First-principles data

1. bare Si0.5Ge0.5(100), with buckled dimers (p(2×2)), surface Si atom (bonded to 2 Si and Ge; 0.9 Å below the surface's top heavy atom): r2SCAN ΔSCF on r2SCAN+rVV10 geometries (remark: one random arrangement of the alloy) initial-state part of the Si 2p3/2 shift (relative to the substrate's own line) 0.39 eV
2. (111) surface of TiN with a full oxygen overlayer where the next nitrogen layer would lie and hydrogen on every third oxygen atom, Si atom (in C6H19N2Si, which has no bond to the surface; bonded to 2 N and 2 C) of reacted SiMe2(NMe2)2 (turned into C6H19N2Si (with H from the slab, with no bond to the surface)), coverage 1.08 per nm²: r2SCAN ΔSCF on r2SCAN+rVV10 geometries (remark: not checked against measurements; an idealized termination; other products may be lower) initial-state part of the Si 2p3/2 shift (relative to Si bonded to 2 N and 2 C in gaseous SiMe2(NMe2)2, after adding the adsorbate-free surface's work function) 2.06 eV
3. bare Mo(110), Si atom (bonded to N and 3 C; one of 2 alike) of intact adsorbed SiMe3(NHSiMe3), coverage 0.89 per nm²: r2SCAN ΔSCF on r2SCAN+rVV10 geometries (remark: not checked against measurements) initial-state part of the Si 2p3/2 shift (relative to Si bonded to N and 3 C in gaseous SiMe3(NHSiMe3), after adding the adsorbate-free surface's work function) 1.87 eV
4. (0001)-oriented β-Si3N4 with surface concentrations of 6.0 × 10¹⁴ NH2/cm² and 6.0 × 10¹⁴ NH/cm², Si atom (in SiH2; bonded to 2 H, and to N of the surface) of the adsorbed product of the step N-SiH3* + H → N-SiH2* + H2 (earlier: SiH3(NiPr2) binds at N-H and loses NiPr2 as HNiPr2), coverage 0.67 per nm²: r2SCAN ΔSCF on r2SCAN+rVV10 geometries (remark: its lab check passed, but had no case like this; the product may have lower forms) initial-state part of the Si 2p3/2 shift (relative to the substrate's own line) -0.04 eV
5. clean C54 TiSi2(001) surface, Si atom (bonded to N and 3 C; one of 2 alike) of intact adsorbed SiMe3(NHSiMe3), coverage 0.64 per nm²: r2SCAN ΔSCF on r2SCAN+rVV10 geometries (remark: not checked against measurements; the thin slab distorts; the surface is metastable, as it has a lower form; a bond of the surface opens) initial-state part of the Si 2p3/2 shift (relative to Si bonded to N and 3 C in gaseous SiMe3(NHSiMe3), after adding the adsorbate-free surface's work function) 0.94 eV
6. clean NiAl(110), Si atom (bonded to H and 3 N) of intact adsorbed SiH(NMe2)3, coverage 1.08 per nm²: r2SCAN ΔSCF on r2SCAN+rVV10 geometries (remark: not checked against measurements; at best metastable, as a reacted form is lower) initial-state part of the Si 2p3/2 shift (relative to Si bonded to H and 3 N in gaseous SiH(NMe2)3, after adding the adsorbate-free surface's work function) 2.76 eV